First-principles data

Formula  Symmetry  System  Method  Result  measured
orthorhombic cadmium tin arsenide  #40  +0.75% (001) biaxial strain  r2SCAN meta-GGA  unit-cell edge length a 8.753 angstrom; unit-cell parameter b 8.732 angstrom; lattice parameter c 12.02 angstrom; density 5.509 g/cm³; ⟨dNN⟩ 2.612 angstrom; distance from tin to the closest atom in its first coordination shell 2.547 angstrom  unstrained CdSnAs2 (chalcopyrite, I-42d): density = 5.72 g/cm³
rhombohedral In6AlP2Sb5  #160  -  PET-MAD-S 1.6 (machine-learned potential)  arithmetic mean of the Voigt and Reuss shear moduli 22.36 GPa; Young's modulus (Voigt–Reuss–Hill average) 58.18 GPa; stiffness matrix element C11 79.21 GPa; stiffness matrix element C12 32.85 GPa; stiffness matrix element C13 30.06 GPa; stiffness matrix element C33 95.54 GPa  -
tetragonal In2BiAs  #115  -  DFT-LDA  lowest Γ-point phonon frequency excluding acoustic modes (imaginary reported as negative) 31.79 cm-1  -
trigonal Zr2PdMn3Al2  #156  -1.6% (10-10) biaxial strain  SevenNet-0 (machine-learned potential)  strain energy Es 4.860 meV per atom; mean in-plane stress (negative in compression) -3.113 GPa  -
hexagonal ordered Nb2In0.5Al0.5C  #187  -  WC  theoretical band-gap energy 0.00 eV  -
monoclinic ordered Mg0.5Zn0.5SnP2O8  #12  +1.5% (001) biaxial strain  DFT (PBEsol)  cell volume per atom 11.8 Å³/atom  -
orthorhombic Ag3SF2  #71  -  DFT (PBEsol)  formation energy per atom -0.68 eV/atom  -
monoclinic Li7Mn5O12  #10  -2% (100) biaxial strain  HSE06 hybrid DFT  maximum spin magnetic moment on a single atom 2.256 Bohr magnetons  -